r2SCAN, from the Fermi surface predicts that Cu₃Sn (Cmcm, orthorhombic) has a mean plasma frequency of 6.43 eV.

r2SCAN, from the Fermi surface predicts that Hf₂PtN (Cmcm, orthorhombic) has a mean plasma frequency of 4.15 eV.

r2SCAN, from the Fermi surface predicts that Sr₂Au₃Sb (Fmmm, orthorhombic) has a mean plasma frequency of 3.19 eV.

r2SCAN+rVV10, from the Fermi surface gives rock-salt hafnium carbide (Fm-3m, cubic) a mean plasma frequency of 3.75 eV.

r2SCAN, from the Fermi surface gives SrZn₂Sb₂ (I4/mmm, tetragonal) a mean plasma frequency of 0.62 eV.

r2SCAN, from the Fermi surface predicts that Ba₄O₃ (R-3m, rhombohedral) has a mean plasma frequency of 2.38 eV.

r2SCAN, from the Fermi surface predicts that Sc6Mg2N (Fm-3m) has a mean plasma frequency of 1.81 eV.

r2SCAN, from the Fermi surface gives NaMgAl₃ (I-4m2, tetragonal) a mean plasma frequency of 5.27 eV.

PBEsol, from the Fermi surface gives L12 Ni₃Ge (Pm-3m, cubic) a mean plasma frequency of 1.78 eV.

r2SCAN, from the Fermi surface gives Ho₂Ir₂Si (Immm, orthorhombic) a mean plasma frequency of 4.43 eV.

r2SCAN, from the Fermi surface gives ScPd (Fm-3m, cubic) a mean plasma frequency of 5.46 eV.

r2SCAN+rVV10, from the Fermi surface gives Zr3GeSi (Cmmm) a mean plasma frequency of 3.43 eV.

r2SCAN, from the Fermi surface gives Ti5CuBi3 (P63/mcm) a mean plasma frequency of 2.49 eV.

r2SCAN, from the Fermi surface gives Sr₂CuGa (R3m, rhombohedral) a mean plasma frequency of 3.19 eV.

r2SCAN, from the Fermi surface gives LuNiAl₂ (Cmcm, orthorhombic) a mean plasma frequency of 4.19 eV.

r2SCAN+rVV10, from the Fermi surface gives HgSnSe (Cmme) a mean plasma frequency of 3.35 eV.

r2SCAN, from the Fermi surface gives HfTaNi6 (P-6m2) a mean plasma frequency of 3.15 eV.

r2SCAN+rVV10, from the Fermi surface gives RbBi₂ (Fd-3m, cubic) a mean plasma frequency of 6.54 eV.

r2SCAN, from the Fermi surface predicts that RbIr₄Sb₁₂ (Im-3, cubic) has a mean plasma frequency of 1.89 eV.

r2SCAN, from the Fermi surface gives shandite-type Rh₃Tl₂S₂ a mean plasma frequency of 2.95 eV.

r2SCAN, from the Fermi surface predicts that In3Se2 (R-3m) has a mean plasma frequency of 2.82 eV.

r2SCAN+rVV10, from the Fermi surface gives Sc₄Se₃S₂ (C2/m, monoclinic) a mean plasma frequency of 3.29 eV.

r2SCAN, from the Fermi surface gives Pd₅ZnP (P4/mmm, tetragonal) a mean plasma frequency of 4.71 eV.

r2SCAN, from the Fermi surface predicts that Sc₅AsS₄ (Immm, orthorhombic) has a mean plasma frequency of 5.31 eV.

r2SCAN, from the Fermi surface predicts that ScHfSn (P4/nmm) has a mean plasma frequency of 2.82 eV.

r2SCAN, from the Fermi surface predicts that Ti₃In₂ (R-3m, rhombohedral) has a mean plasma frequency of 1.88 eV.

r2SCAN+rVV10, from the Fermi surface predicts that TlPb₂Se₃ (Immm, orthorhombic) has a mean plasma frequency of 2.99 eV.

r2SCAN, from the Fermi surface predicts that Nb3Bi (Pm-3n) has a mean plasma frequency of 2.13 eV.

r2SCAN, from the Fermi surface gives ScNi (Pm-3m, cubic) a mean plasma frequency of 6.58 eV.

r2SCAN, from the Fermi surface predicts that Ru₃Rh (P6₃/mmc, hexagonal) has a mean plasma frequency of 7.50 eV.

r2SCAN, from the Fermi surface gives KNb₂S₄ (Imm2, orthorhombic) a mean plasma frequency of 2.18 eV.

r2SCAN, from the Fermi surface predicts that ScZrN2 (R-3m) has a mean plasma frequency of 6.46 eV.